Computed values

At the r2SCAN meta-GGA level, InGa2Al2As2P3 in Cm (remark: doubtful: it includes the strain energy of another functional's geometry) shows an enthalpy of mixing ΔH_mix from the Cm end members InGa2Al2As5 and InGa2Al2P5 of 3.017 meV atom⁻¹.